Simulation summary

La4FeSb2S10 [Pbcm] / r²SCAN shifted to the HSE06 gap / refractive index n (λ → ∞): 2.70 / electronic dielectric constant: 7.32 / refractive index at 589 nm: 2.97 / static electronic birefringence: 0.103 / birefringence at 589 nm: 0.477 / direct absorption onset at α = 1 μm⁻¹: 2.03 eV
NaLi2PuBr6 [R3] / r²SCAN+rVV10 shifted to the HSE06 gap / refractive index n (λ → ∞): 1.75 / electronic dielectric constant: 3.07 / refractive index at 589 nm: 1.78 / static electronic birefringence: 0.012 / birefringence at 589 nm: 0.013 / V-number: 42
LiTlCaF6 [P42nm] / r²SCAN shifted to the HSE06 gap / refractive index n (λ → ∞): 1.51 / electronic dielectric constant: 2.28 / refractive index at 589 nm: 1.52 / static electronic birefringence: 0.037 / birefringence at 589 nm: 0.038 / V-number: 53
RbCuMgF6 [Imma] / r²SCAN shifted to the HSE06 gap / refractive index n (λ → ∞): 1.55 / electronic dielectric constant: 2.42 / refractive index at 589 nm: 1.60 / static electronic birefringence: 0.055 / birefringence at 589 nm: 0.077 / V-number: 16
HgGeTeO6 [P312] / r²SCAN shifted to the HSE06 gap / refractive index n (λ → ∞): 2.00 / electronic dielectric constant: 4.01 / refractive index at 589 nm: 2.06 / static electronic birefringence: 0.020 / birefringence at 589 nm: 0.014 / direct absorption onset at α = 1 μm⁻¹: 3.45 eV
SiO2 [I-43m] / r²SCAN shifted to the HSE06 gap / refractive index n (λ → ∞): 1.37 / electronic dielectric constant: 1.89 / refractive index at 589 nm: 1.38 / V-number: 87 / direct absorption onset at α = 1 μm⁻¹: 8.98 eV / computed absorption edge offset above E_g: 1.49 eV [measured: SiO2 (amorphous): refractive index 1.46 (glass), electronic permittivity 2.098 (extrapolated from visible refractive index, refractive index dispersion)]
Tl2PaTaO8 [Cmmm] / r²SCAN shifted to the HSE06 gap / refractive index n (λ → ∞): 2.19 / electronic dielectric constant: 4.81 / refractive index at 589 nm: 2.27 / static electronic birefringence: 0.213 / birefringence at 589 nm: 0.225 / V-number: 21
Ca2MgS3 [Immm] / r²SCAN shifted to the HSE06 gap / refractive index n (λ → ∞): 2.16 / electronic dielectric constant: 4.67 / refractive index at 589 nm: 2.24 / static electronic birefringence: 0.004 / birefringence at 589 nm: 0.006 / V-number: 22
elpasolite Cs2KCeF6 / r²SCAN+U shifted to the HSE06 gap / refractive index n (λ → ∞): 1.47 / electronic dielectric constant: 2.17 / refractive index at 589 nm: 1.48 / V-number: 75 / direct absorption onset at α = 1 μm⁻¹: 5.21 eV / computed absorption edge offset above E_g: 1.52 eV
C6H20Cl2N4O4S [C2/c] / r²SCAN+rVV10 shifted to the HSE06 gap / refractive index n (λ → ∞): 1.59 / electronic dielectric constant: 2.52 / refractive index at 589 nm: 1.60 / static electronic birefringence: 0.040 / birefringence at 589 nm: 0.043 / V-number: 72
C2H2BrN3 [Pbca] / r²SCAN+rVV10 shifted to the HSE06 gap / refractive index n (λ → ∞): 1.74 / electronic dielectric constant: 3.02 / refractive index at 589 nm: 1.76 / static electronic birefringence: 0.207 / birefringence at 589 nm: 0.222 / V-number: 41
Fr2NaUCl6 [Fm-3m] / r²SCAN+U shifted to the HSE06 gap / refractive index n (λ → ∞): 1.72 / electronic dielectric constant: 2.95 / refractive index at 589 nm: 1.76 / V-number: 16 / direct absorption onset at α = 1 μm⁻¹: 2.99 eV / computed absorption edge offset above E_g: 0.15 eV
C5H6Br2N2O2 [Pnma] / r²SCAN+rVV10 shifted to the HSE06 gap / refractive index n (λ → ∞): 1.74 / electronic dielectric constant: 3.03 / refractive index at 589 nm: 1.77 / static electronic birefringence: 0.306 / birefringence at 589 nm: 0.333 / V-number: 36
Ac2MnInO6 [C2/m] / r²SCAN+U shifted to the HSE06 gap / refractive index n (λ → ∞): 2.11 / electronic dielectric constant: 4.45 / refractive index at 589 nm: 2.18 / static electronic birefringence: 0.103 / birefringence at 589 nm: 0.110 / direct absorption onset at α = 1 μm⁻¹: 2.91 eV
Na2Np2O7 [P21/c] / r²SCAN shifted to the HSE06 gap / refractive index n (λ → ∞): 1.97 / electronic dielectric constant: 3.89 / refractive index at 589 nm: 2.03 / static electronic birefringence: 0.066 / birefringence at 589 nm: 0.036 / V-number: 24
Cs3Rb2TlCl6 [C2/m] / r²SCAN+rVV10 shifted to the HSE06 gap / refractive index n (λ → ∞): 1.65 / electronic dielectric constant: 2.71 / refractive index at 589 nm: 1.67 / static electronic birefringence: 0.004 / birefringence at 589 nm: 0.004 / V-number: 36
GaSeBr [Pmn21] / r²SCAN+rVV10 shifted to the HSE06 gap / refractive index n (λ → ∞): 2.25 / electronic dielectric constant: 5.08 / refractive index at 589 nm: 2.36 / static electronic birefringence: 0.041 / birefringence at 589 nm: 0.062 / V-number: 15
CaGdAgF6 [P-6] / r²SCAN shifted to the HSE06 gap / refractive index n (λ → ∞): 1.62 / electronic dielectric constant: 2.62 / refractive index at 589 nm: 1.63 / static electronic birefringence: 0.018 / birefringence at 589 nm: 0.019 / V-number: 76
Hg3TeS2F6 [P-3m1] / r²SCAN+rVV10 shifted to the HSE06 gap / refractive index n (λ → ∞): 2.10 / electronic dielectric constant: 4.40 / refractive index at 589 nm: 2.27 / static electronic birefringence: 0.353 / birefringence at 589 nm: 0.481 / direct absorption onset at α = 1 μm⁻¹: 2.69 eV
ordered LiTlSe1.5S0.5 [C2] / r²SCAN+rVV10 shifted to the HSE06 gap / refractive index n (λ → ∞): 2.62 / electronic dielectric constant: 6.85 / refractive index at 589 nm: 3.09 / static electronic birefringence: 0.028 / birefringence at 589 nm: 0.093 / direct absorption onset at α = 1 μm⁻¹: 1.79 eV
Rb2TeSe2 [Cmc21] / r²SCAN+rVV10 shifted to the HSE06 gap / refractive index n (λ → ∞): 2.54 / electronic dielectric constant: 6.45 / refractive index at 589 nm: 3.13 / static electronic birefringence: 0.850 / birefringence at 589 nm: 1.702 / direct absorption onset at α = 1 μm⁻¹: 1.54 eV
KSr2PuBr8 [P2/m] / r²SCAN+rVV10 shifted to the HSE06 gap / refractive index n (λ → ∞): 1.67 / electronic dielectric constant: 2.79 / refractive index at 589 nm: 1.69 / static electronic birefringence: 0.028 / birefringence at 589 nm: 0.030 / V-number: 45
C4H14Ga2N2Se5 [C2/c] / r²SCAN+rVV10 shifted to the HSE06 gap / refractive index n (λ → ∞): 2.06 / electronic dielectric constant: 4.25 / refractive index at 589 nm: 2.15 / static electronic birefringence: 0.173 / birefringence at 589 nm: 0.216 / direct absorption onset at α = 1 μm⁻¹: 2.98 eV
CaV2O4 [P1] / r²SCAN+U shifted to the HSE06 gap / refractive index n (λ → ∞): 2.06 / electronic dielectric constant: 4.24 / refractive index at 589 nm: 2.15 / static electronic birefringence: 0.051 / birefringence at 589 nm: 0.082 / direct absorption onset at α = 1 μm⁻¹: 2.60 eV
C8H6AgNO2 [P21/c] / r²SCAN+rVV10 shifted to the HSE06 gap / refractive index n (λ → ∞): 1.91 / electronic dielectric constant: 3.65 / refractive index at 589 nm: 1.99 / static electronic birefringence: 0.512 / birefringence at 589 nm: 0.609 / V-number: 16
Na5PuO5 [C2/m] / r²SCAN shifted to the HSE06 gap / refractive index n (λ → ∞): 1.76 / electronic dielectric constant: 3.11 / refractive index at 589 nm: 1.80 / static electronic birefringence: 0.075 / birefringence at 589 nm: 0.081 / V-number: 26
As2Se2S [C2/m] / r²SCAN+rVV10 shifted to the HSE06 gap / refractive index n (λ → ∞): 3.90 / electronic dielectric constant: 15.2 / refractive index at 589 nm: 5.21 / static electronic birefringence: 0.697 / birefringence at 589 nm: 1.438 / direct absorption onset at α = 1 μm⁻¹: 1.34 eV [measured: As2Se2S (amorphous): refractive index 2.7 (at 1550 nm)]
Tl(NH3)2Br [C2/c] / r²SCAN+rVV10 shifted to the HSE06 gap / refractive index n (λ → ∞): 1.83 / electronic dielectric constant: 3.37 / refractive index at 589 nm: 1.89 / static electronic birefringence: 0.063 / birefringence at 589 nm: 0.078 / V-number: 20
ordered Rb0.5Na0.5PbAs [P3m1] / r²SCAN shifted to the HSE06 gap + SOC / refractive index n (λ → ∞): 3.59 / electronic dielectric constant: 12.9 / refractive index at 589 nm: 3.88 / static electronic birefringence: 0.531 / birefringence at 589 nm: 1.150 / direct absorption onset at α = 1 μm⁻¹: 0.43 eV
BaO [P63/mmc] / r²SCAN shifted to the HSE06 gap / refractive index n (λ → ∞): 1.95 / electronic dielectric constant: 3.81 / refractive index at 589 nm: 2.00 / static electronic birefringence: 0.003 / birefringence at 589 nm: 0.008 / V-number: 26 [measured: BaO (Fm-3m): refractive index 1.98 (at 589.3 nm, 293 K); BaO (rocksalt, Fm-3m): electronic permittivity 3.83]
NaLi2VSe4 [I-42m] / r²SCAN+rVV10 shifted to the HSE06 gap / refractive index n (λ → ∞): 2.49 / electronic dielectric constant: 6.21 / refractive index at 589 nm: 3.21 / static electronic birefringence: 0.010 / birefringence at 589 nm: 0.178 / direct absorption onset at α = 1 μm⁻¹: 2.18 eV
KSmF4 [Pnma] / r²SCAN shifted to the HSE06 gap / refractive index n (λ → ∞): 1.51 / electronic dielectric constant: 2.29 / refractive index at 589 nm: 1.52 / static electronic birefringence: 0.009 / birefringence at 589 nm: 0.009 / V-number: 99